{"compound": "bare Cu(111)", "system": "bis(ethylcyclopentadienyl)ruthenium adsorbed on a full inhibitor layer of pyridine (bound by pyridine → C5H4N* + ½ H2; 4.7 per nm²), less one molecule per cell,, 1.48 nm² cell", "method": "rev-vdW-DF2//r2SCAN+rVV10", "remark": "not checked against measurements", "adsorption energy of the intact molecule, negative when bound [eV]": -0.79}
{"compound": "TiSi2(111) (Strukturbericht C54, Si termination) with Ag on one top-plane Si site", "system": "unit cell with a < b < c, Ag leaves the site during geometry optimization", "method": "BEEF-vdW on rescaled rev-vdW-DF2 geometries", "remark": "the same calculation in rev-vdW-DF2 missed its lab check on pure metals; the clean surface is partly reconstructed", "reaction energy ΔE for host + Ag(s) → Ag-substituted host + Si(s) [eV]": 0.58, "segregation energy E_seg with respect to the same type of site at a depth of 4.4 Å (negative if this site is favoured) [eV]": -1.58}
{"compound": "Al vacancy on Al-terminated D023 Al3Zr(001)", "system": "bulk-terminated, minimum-surface-energy termination", "method": "RPBE", "remark": "not checked against measurements; this ideal face wouldn't be stable in equilibrium", "effective formation energy E_f,eff at T = 300 °C, referenced to the stoichiometric bulk [eV]": 0.32}
{"compound": "reaction MoCl* + H* → Mo* + HCl* on Mo/N-terminated β-Mo2N(001)", "method": "harmonic transition-state theory on optB88-vdW//rev-vdW-DF2", "remark": "the same calculation in rev-vdW-DF2 missed its lab check on barriers", "log10 of the site-normalized forward rate constant in s⁻¹ at unit coverages, 200 °C": -17.6, "log10 of the site-normalized forward rate constant in s⁻¹ at unit coverages, 300 °C": -12.3, "log10 of the site-normalized forward rate constant in s⁻¹ at unit coverages, 400 °C": -8.6, "log₁₀(k_−1/s⁻¹), reverse step, per site with θ = 1 for each reacting adsorbate, T = 300 °C": 7.8}
{"compound": "interstitial O2 molecule in a-InGaZnO of composition In:Ga:Zn = 2:1:3", "system": "at a site beside a void where it rests at charge 0 as a triplet O2 molecule, with O bonded to Zn at 2.32 Å, and O bonded to Zn at 2.35 Å, Fermi level at the conduction band minimum, against O2 gas", "method": "HISS", "remark": "a learned potential made the glass; not checked against measurements, and a related check on crystals missed; without dispersion; one site in one model; includes a lasting rearrangement of the glass", "charged-state formation energy (q = 0) [eV]": 1.99}
{"compound": "gaseous C2HCl3", "system": "name: trichloroethylene", "method": "ωB97M-V//ωB97X-D3(BJ)", "ΔE_relax (cation, neutral geometry → cation geometry) [eV]": -0.28}
{"compound": "m-zirconia", "system": "aluminum diffusing interstitially, path: the lowest for long-range travel within one plane, charge +3", "method": "r2SCAN", "remark": "not checked against measurements", "barrier height for migration [eV]": 2.26, "ΔVm (> 0 if the migration barrier rises under compression) [Å^3]": -2.6, "∂Em/∂ε_biax in the (001) plane, tensile strain positive [meV/%]": -97, "strain derivative of the migration barrier for uniaxial stress along [100] (tensile strain positive) [meV/%]": 91}
{"compound": "HfO2", "space_group": "Pca21", "system": "interstitial W", "method": "r2SCAN", "W–O nearest-neighbour bond length for charge 0 [angstrom]": 2.10}
{"compound": "otherwise clean Ge(001)-2×1", "system": "reaction H* + Cl* → HCl(g) (recombinative desorption) at neighbouring atoms of two dimers in one row (Ge-H and Sn-Cl), 2.56 nm² cell", "method": "RPBE//r2SCAN+rVV10", "remark": "r2SCAN+rVV10 missed its lab check on barriers; the saddle may be that of another motion", "Ea [eV]": 1.11, "activation energy of the reverse reaction starting from the adsorbed products [eV]": 0.07, "overall reaction barrier, maximum energy rise from any state to a subsequent state, including product desorption [eV]": 1.11}
{"compound": "free-standing fluorite-type CeO2 (Fm-3m) nanosheet with (110) faces and 8 cation layers", "system": "NH substituted for O on both faces, 2 per face per 42 Å² cell", "method": "one-shot HSE06 on r2SCAN+rVV10 orbitals and geometries", "remark": "not checked against measurements; sensitive to the arrangement of H; one-shot gaps come out too wide in this compound; the k-mesh can miss a band edge", "χ (mean of both faces) [eV]": 1.58, "calculated energy band gap (counting any surface states) [eV]": 3.21}
{"compound": "Cu2O", "space_group": "Pn-3m", "system": "interstitial H", "method": "HSE06", "H–Cu nearest-neighbour bond length for charge +1 [angstrom]": 1.78, "H–Cu nearest-neighbour bond length for charge 0 [angstrom]": 1.79, "H–Cu nearest-neighbour bond length for charge -1 [angstrom]": 1.58}
{"compound": "V_O in a-In-Ga-Zn-O (In:Ga:Zn = 10:1:1)", "system": "Fermi level at the conduction band edge, relative to ½O2", "method": "HSE06 (relaxed in HSE06)", "remark": "a learned potential made the glass; not checked against measurements", "inter-sample standard deviation of the lowest formation energy plus the long-range migration barrier, charge state +2 [eV]": 0.20}